Computed values

Within r²SCAN on HSE06 geometries, a N self-interstitial in cubic boron nitride (charge 0, spin 1/2, about D2 symmetry, nucleus: B with 4 N at 1.56 to 1.58 Å, 2.87 Å from the atom with the most spin, mean of 4 alike) is found to have a ¹¹B quadrupolar coupling constant C$_Q$ of -0.14 MHz and a spin-up minus spin-down electron count in the atom's Voronoi cell of 0.000 electrons.
Within r²SCAN on HSE06 geometries, a B-on-Si substitution adjacent to a B-on-C substitution in 4H-carborundum (4H polytype, charge -1, spin 1/2, on the hexagonal site of Si and the quasi-cubic site of C, about Cs symmetry, nucleus: B with 3 Si at 1.93 to 1.94 Å and 1 B at 2.05 Å, part of the defect and with the most spin) is found to have a ¹¹B quadrupolar coupling constant C$_Q$ of 2.40 MHz and a spin-up minus spin-down electron count in the atom's Voronoi cell of 0.367 electrons.